## crystalline germanium (Fd-3m) with 6.8×10²⁰ cm⁻³ of magnesium impurities occupying 1.56% of the lattice sites, neutral dopants in a periodic supercell, undoped r2SCAN lattice parameters, without SOC, CBM taken at L
TASK on r2SCAN geometries results
remark: not checked against measurements
shift of the valence band edge on doping (aligned at the host's cores): 0.222 eV
spectral weight kept by the valence band edge: 85 %
share of the valence band edge on Mg: 1.1 %
shift of the conduction band edge on doping (aligned at the host's cores): 0.087 eV
spectral weight kept by the conduction band edge: 91 %
share of the conduction band edge on Mg: 0.1 %

## Sn-doped AlN (P63mc, 2.78% of Al sites substituted, 1.3×10²¹ cm⁻³), periodic dopants in the neutral charge state, lattice vectors of the r2SCAN-relaxed undoped host, spin-orbit effects omitted
HSE06 on r2SCAN geometries results
remark: not checked against measurements
shift of the valence band edge on doping (aligned at the host's cores): -0.011 eV
spectral weight kept by the valence band edge: 90 %
share of the valence band edge on Sn: 1.4 %
spin splitting of the valence band edge (minority minus majority): 0.063 eV

## heavily silicon-doped BP (F-43m, 2.7×10²¹ dopant atoms/cm³ on 6.25% of the phosphorus sites), periodic dopants in the neutral charge state, lattice vectors of the r2SCAN-relaxed undoped host, spin-orbit effects omitted
TASK on r2SCAN geometries results
remark: not checked against measurements
shift of the valence band edge on doping (aligned at the host's cores): 0.274 eV
spectral weight kept by the valence band edge: 95 %
share of the valence band edge on Si: 5.1 %
shift of the conduction band edge on doping (aligned at the host's cores): 0.137 eV
spectral weight kept by the conduction band edge: 99 %
share of the conduction band edge on Si: 2.1 %

## GaSb (F-43m) with Mg on 3.12% of the Ga sites (5.5×10²⁰ cm⁻³), periodic array of neutral dopants, at the undoped r2SCAN+rVV10 lattice, no spin-orbit coupling
r2SCAN results
remark: not checked against measurements
shift of the valence band edge on doping (aligned at the host's cores): 0.052 eV
spectral weight kept by the valence band edge: 98 %
share of the valence band edge on Mg: 0.3 %
shift of the conduction band edge on doping (aligned at the host's cores): 0.076 eV
spectral weight kept by the conduction band edge: 93 %
share of the conduction band edge on Mg: 0.1 %